First-principles data

MACE-MPA-0 (machine-learned potential) predicts that TaMoPt4Si6 in Pm, no. 6 (+0.8% axial strain in the [001] direction) has an atomic volume of 15 Å³/atom.
DFT-r2SCAN gives ordered AlAs0.25P0.75 in P-43m, no. 215 an atomic volume of 21 Å³/atom.
GFN1-xTB (tight binding) predicts that InGaAlP3 in Cm, no. 8 (-4.5% axial strain in the [010] direction) has an atomic volume of 23 Å³/atom.
PBE+D3(BJ) gives ordered WSe0.5Te1.5 in P-3m1, no. 164 an atomic volume of 23 Å³/atom.